Calculated properties

DFT-r2SCAN predicts that Al₃CuSr (I4mm, #107) has a nearest neighbours (Cu–Al) of 2.52 Å and a nearest neighbours (Sr–Al) of 3.25 Å.
DFT-r2SCAN gives RhRuTa₂ (I4/mmm, #139) a nearest neighbours (Ta–Rh) of 2.76 Å and a nearest neighbours (Ta–Ru) of 2.76 Å.
r2SCAN+U+rVV10 predicts that Cl₅Fr₂OW (I4mm, #107) has a nearest neighbours (W–O) of 1.70 Å, a nearest neighbours (W–Cl) of 2.41 Å and a nearest neighbours (Fr–Cl) of 3.60 Å.
r2SCAN+rVV10 gives HgKTeTl (F4̄3m, #216) a nearest neighbours (Hg–Tl) of 3.49 Å, a nearest neighbours (K–Hg) of 3.49 Å and a nearest neighbours (K–Te) of 3.49 Å.
DFT-r2SCAN gives B₂Li₂Rh₃ (Pbam, #55) a nearest neighbours (Rh–B) of 2.16 Å and a nearest neighbours (Li–Li) of 2.33 Å.
r2SCAN+rVV10 predicts that C8HKN4O2 (P21/c) has a nearest neighbours (N–H) of 1.02 Å, a nearest neighbours (C–N) of 1.16 Å, a nearest neighbours (C–O) of 1.22 Å, a nearest neighbours (C–C) of 1.39 Å and a nearest neighbours (K–O) of 2.77 Å.
DFT-r2SCAN predicts that Ba₂O₆Rb₂U (C2/m, #12) has a nearest neighbours (U–O) of 2.09 Å, a nearest neighbours (Ba–O) of 2.63 Å and a nearest neighbours (Rb–O) of 2.87 Å.
r2SCAN+rVV10 predicts that F₂HgI₂Tl₂ (C2/m, #12) has a nearest neighbours (Hg–F) of 2.42 Å, a nearest neighbours (Tl–F) of 2.54 Å and a nearest neighbours (Hg–I) of 2.95 Å.
DFT-r2SCAN predicts that HfMg₂N₄Nb (P2/m, #10) has a nearest neighbours (Nb–N) of 2.15 Å, a nearest neighbours (Hf–N) of 2.19 Å and a nearest neighbours (Mg–N) of 2.22 Å.
DFT-r2SCAN gives Au₂Lu (I4/mmm, #139) a nearest neighbours (Au–Au) of 2.93 Å and a nearest neighbours (Lu–Au) of 2.97 Å.
r2SCAN+rVV10 gives K2AuVS4 (Fddd) a nearest neighbours (V–S) of 2.18 Å, a nearest neighbours (Au–S) of 2.45 Å and a nearest neighbours (K–S) of 3.21 Å.
DFT-r2SCAN gives Cu₃RhSr₂ (Fmmm, #69) a nearest neighbours (Cu–Cu) of 2.40 Å, a nearest neighbours (Rh–Cu) of 2.43 Å, a nearest neighbours (Sr–Rh) of 3.20 Å and a nearest neighbours (Sr–Cu) of 3.23 Å.
DFT-r2SCAN predicts that RbRh₃S₅ (C2/m, #12) has a nearest neighbours (Rh–S) of 2.33 Å and a nearest neighbours (Rb–S) of 3.25 Å.
DFT-r2SCAN gives F₂NaO₂P (P1̄, #2) a nearest neighbours (P–O) of 1.47 Å, a nearest neighbours (P–F) of 1.56 Å and a nearest neighbours (Na–O) of 2.30 Å.
r2SCAN+rVV10 predicts that CaCl₆InTl (P3̄1c, #163) has a nearest neighbours (In–Cl) of 2.53 Å, a nearest neighbours (Ca–Cl) of 2.73 Å and a nearest neighbours (Tl–Cl) of 3.15 Å.
r2SCAN+rVV10 gives K₃SbTe₆Tm₂ (C2/m, #12) a nearest neighbours (Tm–Te) of 3.06 Å, a nearest neighbours (Sb–Te) of 3.08 Å and a nearest neighbours (K–Te) of 3.47 Å.
DFT-r2SCAN predicts that K4AcPu3O12 (I4/mmm) has a nearest neighbours (Pu–O) of 1.95 Å, a nearest neighbours (Ac–O) of 2.39 Å and a nearest neighbours (K–O) of 3.09 Å.
DFT-r2SCAN gives Sc2Pt2Ga3Al (Cm) a nearest neighbours (Pt–Al) of 2.51 Å, a nearest neighbours (Pt–Ga) of 2.54 Å and a nearest neighbours (Sc–Pt) of 2.76 Å.
DFT-r2SCAN predicts that La5Co2Ag2 (Cmce) has a nearest neighbours (La–Co) of 2.89 Å and a nearest neighbours (La–Ag) of 3.23 Å.
DFT-r2SCAN gives Ga₃InRh₄ (I4/mmm, #139) a nearest neighbours (Rh–Ga) of 2.59 Å and a nearest neighbours (Rh–In) of 2.71 Å.
r2SCAN+U gives Rb3Sr2UO6 (C2/m) a nearest neighbours (U–O) of 2.19 Å, a nearest neighbours (Sr–O) of 2.55 Å and a nearest neighbours (Rb–O) of 2.86 Å.
r2SCAN+rVV10 predicts that As₂NaPd₂Rb₃ (Pm, #6) has a nearest neighbours (Pd–As) of 2.40 Å, a nearest neighbours (Na–Pd) of 3.03 Å, a nearest neighbours (Rb–As) of 3.31 Å and a nearest neighbours (Rb–Na) of 3.41 Å.
DFT-r2SCAN predicts that SnZnZr₆ (Pm3̄, #200) has a nearest neighbours (Zr–Zr) of 2.73 Å, a nearest neighbours (Zr–Zn) of 3.10 Å and a nearest neighbours (Zr–Sn) of 3.12 Å.
r2SCAN+U predicts that Mn₂O₈PuU (Cmmm, #65) has a nearest neighbours (Mn–O) of 1.95 Å, a nearest neighbours (U–O) of 1.98 Å and a nearest neighbours (Pu–O) of 1.99 Å.